DFT results

interstitial O in amorphous InGaZnO4 (cooled at 3 K/ps), at a site where it rests at charge 0 as a peroxide ion, with O bonded to Zn at 1.97 Å, Ga at 2.11 Å, In at 2.29 Å, and O bonded to Zn at 2.08 Å, Zn at 2.14 Å by HSE06 (remark: a learned potential made the glass; not checked against measurements, and a related check on crystals missed; a single hole may be bound too weakly; one site in one model) -> E_CBM - E(1-/2-) 1.26 eV, E(1-/2-) - E_VBM 1.33 eV